First-principles data

the reaction SiCl4* → SiCl3* + Cl* on Ni/Si-terminated NiSi(111) precovered with 1.9 (EtCp) per nm², 1.54 nm² cell / RPBE//rev-vdW-DF2 / TS energy vs. gas-phase reactant 1.24 eV
reaction Pt(CH3)3(Cp)* → Pt(CH3)3* + (Cp)* on Si-terminated PtSi(011) (axes b < a < c) precovered with 17.7 Pt per nm², simulation cell of 1.58 nm² in the surface plane / rev-vdW-DF2 (remark: this method missed its lab check on clean surfaces' barriers; the barrier may be far too high, as the path may not begin at the reactant's lowest pose; the surface itself rearranges) / TS energy vs. gas-phase reactant -1.48 eV
CH3OH* → CH3O* + H* on Ru(0001) precovered with 2.0 CH2CHCHCH2/nm², simulation cell of 1.02 nm² in the surface plane / optB88-vdW//rev-vdW-DF2 (remark: the same calculation in rev-vdW-DF2 missed its lab check on clean surfaces' barriers; any barrier to entering the layer is left out) / TS energy vs. gas-phase reactant -0.04 eV
splitting of chemisorbed CH3CH(CH3)CH3 into adsorbed CH3CH(CH2)CH3 and a hydrogen adatom on Al-terminated NiAl(100) / RPBE//rev-vdW-DF2 / TS energy vs. gas-phase reactant 1.37 eV
Al(CH3)2Cl* dissociation to Al(CH3)Cl* and CH3* on the Al-terminated Al3Ta(110) surface at a precoverage of 5.7 I nm⁻², simulation cell of 1.4 nm² in the surface plane / RPBE//rev-vdW-DF2 (remark: the surface itself rearranges; the saddle is mainly another motion than the bond's breaking) / TS energy vs. gas-phase reactant 0.81 eV
NH3* → NH2* + H* on Mo(321) precovered with 2.7 CH2CHCH2/nm², simulation cell of 1.11 nm² in the surface plane / r2SCAN+rVV10//rev-vdW-DF2 (remark: the same calculation in rev-vdW-DF2 missed its lab check on clean surfaces' barriers; any barrier to entering the layer is left out) / TS energy vs. gas-phase reactant -0.32 eV
reaction Rh(EtCp)(cod)* → Rh(cod)* + (EtCp)* on Rh(211) precovered with 11.2 H per nm², 1.78 nm² cell, cod: 1,5-cyclooctadiene / rev-vdW-DF2 (remark: this method missed its lab check on clean surfaces' barriers) / TS energy vs. gas-phase reactant -2.09 eV
Al(CH3)3* dissociation to Al(CH3)2* and CH3* on the Al-terminated Al3Ti(110) surface at a precoverage of 8.6 Br nm⁻², simulation cell of 1.4 nm² in the surface plane / r2SCAN+rVV10//rev-vdW-DF2 (remark: the same calculation in rev-vdW-DF2 missed its lab check on clean surfaces' barriers; the layer has a lower arrangement that the search missed; the surface itself rearranges; counts from the reactant's rearranged layer; the top may be too high, as its layer is in a higher form than the reactant's; may include a further rebuilding of the surface; any barrier to entering the layer is left out) / TS energy vs. gas-phase reactant 0.24 eV
reaction Ir(C2H4)2(Cp)* → Ir(C2H4)2* + (Cp)* on Ir(111) precovered with 1.2 (Cp) per nm², simulation cell of 1.61 nm² in the surface plane / r2SCAN+rVV10//rev-vdW-DF2 (remark: the same calculation in rev-vdW-DF2 missed its lab check on clean surfaces' barriers; any barrier to entering the layer is left out; DFT didn't follow the whole path) / TS energy vs. gas-phase reactant -0.19 eV
TaI5(ads) → TaI4(ads) + I(ads) on TaSi2(10-12) (Si termination, H precoverage 13.8 nm⁻²), simulation cell of 1.53 nm² in the surface plane / RPBE//rev-vdW-DF2 (remark: the surface itself rearranges; the layer rearranges into a higher form than its reference, and a lower one may exist) / TS energy vs. gas-phase reactant 1.66 eV
the reaction RhF6* → RhF5* + F* on Si-terminated MnP-type RhSi(011) (axes b < a < c) precovered with 20.2 Rh per nm², 1.58 nm² cell / r2SCAN+rVV10//rev-vdW-DF2 (remark: the same calculation in rev-vdW-DF2 missed its lab check on clean surfaces' barriers) / TS energy vs. gas-phase reactant -6.29 eV / change in apparent activation energy relative to the clean surface, both measured from the gas phase 0.43 eV
the reaction Mo((CH3)3CN)2(N(CH3)2)2* → Mo((CH3)3CN)2(N(CH3)2)* + N(CH3)2* on Si-terminated tetragonal MoSi2(112) precovered with 4.8 Cl per nm², 1.65 nm² cell / r2SCAN+rVV10//rev-vdW-DF2 (remark: the same calculation in rev-vdW-DF2 missed its lab check on clean surfaces' barriers; the surface itself rearranges; the layer rearranges into a higher form than its reference, and a lower one may exist; any barrier to entering the layer is left out) / TS energy vs. gas-phase reactant -0.98 eV
the reaction Ti(N(CH3)2)2Cl2* → Ti(CH3NCH2)(N(CH3)2)Cl2* + H* on Si-terminated C54-TiSi2(111) precovered with 17.6 Ti per nm², 1.36 nm² cell / rev-vdW-DF2 (remark: this method missed its lab check on clean surfaces' barriers) / TS energy vs. gas-phase reactant -4.20 eV / change in apparent activation energy relative to the clean surface, both measured from the gas phase -3.69 eV
the reaction WOF4* → WF4* + O* on Si-terminated tetragonal WSi2(112) precovered with 5.6 I per nm², 1.24 nm² cell / r2SCAN+rVV10//rev-vdW-DF2 (remark: the same calculation in rev-vdW-DF2 missed its lab check on clean surfaces' barriers; the layer has a lower arrangement that the search missed; the surface itself rearranges; the layer rearranges into a higher form than its reference, and a lower one may exist; may include a further rebuilding of the surface; DFT didn't follow the whole path) / TS energy vs. gas-phase reactant 1.98 eV
reaction TiI4* → TiI3* + I* on Al-terminated γ-TiAl(110) precovered with 3.7 CH3CH(CH2)CH3 per nm², simulation cell of 1.37 nm² in the surface plane / RPBE//rev-vdW-DF2 (remark: the surface itself rearranges; the layer rearranges into a higher form than its reference, and a lower one may exist; may include a further rebuilding of the surface; DFT didn't follow the whole path) / TS energy vs. gas-phase reactant 3.74 eV
the reaction Ru(tmm)(CO)3* → Ru(CH2C(CH)CH2)(CO)3* + H* on Al-terminated RuAl(100) precovered with 22.3 Ru per nm², 1.61 nm² cell, tmm: trimethylenemethane / rev-vdW-DF2 (remark: this method missed its lab check on clean surfaces' barriers; the program warned about an electronic state; the search may have missed a lower arrangement of the layer) / TS energy vs. gas-phase reactant -5.04 eV
the reaction SiH2I2* → SiHI2* + H* on Si-terminated Mo3Si(110) precovered with 7.4 Br per nm², 1.35 nm² cell / rev-vdW-DF2 (remark: this method missed its lab check on clean surfaces' barriers; the layer rearranges into a higher form than its reference, and a lower one may exist; any barrier to entering the layer is left out; only an estimate, as no saddle converged) / TS energy vs. gas-phase reactant 0.46 eV
surface reaction SiH2F2_ads → SiH2F_ads + F_ads on single-crystal Pt(111) / r2SCAN+rVV10//rev-vdW-DF2 (remark: the same calculation in rev-vdW-DF2 missed its lab check; it probably has a faster way to split; only an estimate, as no saddle converged; a reactant or product has no intact minimum) / TS energy vs. gas-phase reactant 0.08 eV
reaction Cu(dmap)2* → Cu(CH3N(CH3)CH2CH(CH2)O)(dmap)* + H* on Al-terminated θ-CuAl2(001) precovered with 21.9 Cu per nm², 1.83 nm² cell, dmap: 1-dimethylamino-2-propoxide / RPBE//rev-vdW-DF2 (remark: the layer has a lower arrangement that the search missed; the surface itself rearranges; the layer is metastable) / TS energy vs. gas-phase reactant 0.14 eV
splitting of Ti(C6H6)2* into Ti(C6H6)* + C6H6* on the mixed nitrogen/titanium-terminated TiN(100) surface / RPBE//rev-vdW-DF2 (remark: the path may rise further; only an estimate, as no saddle converged) / TS energy vs. gas-phase reactant 2.26 eV
surface step SiHCl3* → SiCl3* + H* on the Ni termination of δ-Ni2Si(100) (cell axes b < a < c) covered beforehand with 5.7 CO per nm², simulation cell of 1.05 nm² in the surface plane / optB88-vdW//rev-vdW-DF2 (remark: the same calculation in rev-vdW-DF2 missed its lab check on clean surfaces' barriers; the layer rearranges into a higher form than its reference, and a lower one may exist) / TS energy vs. gas-phase reactant -0.54 eV / change in apparent activation energy relative to the clean surface, both measured from the gas phase 0.94 eV
the reaction SiI3CH3* → CH3* + SiI3* on Si-terminated ZrSi2(021) (axes c < a < b) / RPBE//rev-vdW-DF2 (remark: the path may rise further; only an estimate, as no saddle converged; further bonds break past the saddle) / TS energy vs. gas-phase reactant 0.72 eV
the reaction IrCl(CO)3* → Ir(CO)3* + Cl* on Al/Ir-terminated IrAl(110) precovered with 15.6 Ir per nm², 1.02 nm² cell / r2SCAN+rVV10//rev-vdW-DF2 (remark: the same calculation in rev-vdW-DF2 missed its lab check on clean surfaces' barriers) / TS energy vs. gas-phase reactant -4.49 eV